Formula & Space group & System & Method & DOS mass of holes mdh from G0W0 quasiparticle bands [m_e] \\
\hline
SbSe2 & No. 12 & start: r²SCAN, carriers: holes & G0W0@r2SCAN, with spin-orbit coupling where it matters, at 300 K & 0.82 \\
LuOI & P4/nmm & start: r²SCAN, carriers: holes & G0W0@r2SCAN, with spin-orbit coupling where it matters, at 300 K & 0.92 \\